Calculated properties

| compound | symmetry | case | functional | remark | result |
|---|---|---|---|---|---|
| orthorhombic CaPtSb | Pnma | bismuth substitutional on antimony (Bi_Sb), substituted fraction x = 1/8 | vdW-DF | - | DOS within ~0.4 eV of EF 0.394 states/eV per atom |
| rhombohedral InGa4PAs4 | R3m | (11-20) slab, 8.1 Å thick | DFT-LDA | doubtful: it includes the strain energy of another functional's geometry | E_surf 0.72 J m-2 |
| tetragonal Ag5Cu | P4/mmm | (110) slab, 4.0 Å thick | HISS | - | electron work function 4.42 eV |
| tetragonal BaNiPdP4 | I-4m2 | - | HSE | doubtful | DOS within ~0.4 eV of EF 0.251 states/eV per atom |